{"compound": "V2Ti3O9", "space_group": "C2/c", "method": "r2SCAN+U, at 300 K with vibrations", "V(300 K) from r2SCAN+U including phonons [A^3/atom]": 10.49}
{"compound": "orthorhombic SiS2 (010)", "method": "r2SCAN+rVV10", "surface formation energy [J/m^2]": 0.11}
{"compound": "Y4Ta19Bi4Sb6O4", "space_group": "P1", "method": "r2SCAN+rVV10", "atomic volume [A^3/atom]": 19.3}
{"compound": "MgZnGe2As4", "space_group": "Pc", "method": "AMSET (on r2SCAN's bands)", "μe in the photodiode [cm²/Vs]": 1554.3, "μp in the photodiode [cm²/Vs]": 374.8}